First-principles data

compound, space group, case, method, remark, result
orthorhombic ordered Mg0.5Zn0.5O, Pmn21, -, DFT (LDA), doubtful: it includes the strain energy of another functional's geometry, formation energy from the elements -2.3 eV atom⁻¹
TaNi5, Cmmm, -, r2SCAN+rVV10, -, density of electronic states g(E) within roughly 0.2 eV on either side of the Fermi level 0.785 states/eV per atom
tetragonal YZr2Rh3, P4/mmm, -, SCAN, -, formation energy from the elements -0.9 eV atom⁻¹
monoclinic ordered In0.75Ga0.25As0.5Sb0.5, C2/m, -, PET-OMat-S (machine-learned potential), -, bulk modulus 50 GPa
rhombohedral ordered In0.6Al0.4P0.8Sb0.2, R3m, biaxially strained by +3% in the (0001) plane, DFT (PBEsol), -, frequency of the lowest Γ-point optical mode (negative values denote imaginary frequencies) 30.62 cm-1
orthorhombic Ge7C, Pmm2, -, SevenNet-0 (machine-learned potential), doubtful: it relaxed to a cell whose proportions differ from the given one's by over 8%, average volume per atom 20 Å^3/atom
rhombohedral ordered In0.8Al0.2As0.2Sb0.8, R3m, -, PET-MAD-S 1.6+D3(BJ) (machine-learned potential), -, frequency of the lowest Γ-point optical mode (negative values denote imaginary frequencies) 26.84 cm-1; direction-averaged lattice contribution to the thermal conductivity at 300 K 10.38 W/mK; 300 K lattice thermal conductivity (LTC) transverse to the c axis 11.31 W/mK; κph ∥ c at 300 K 8.523 W/mK; mean κ_lat of the monoisotopic crystal at T = 300 K 10.44 W/mK
cubic Ba2AuP, Fm-3m, -, DFT (r2SCAN), -, formation energy from the elements -1.1 eV atom⁻¹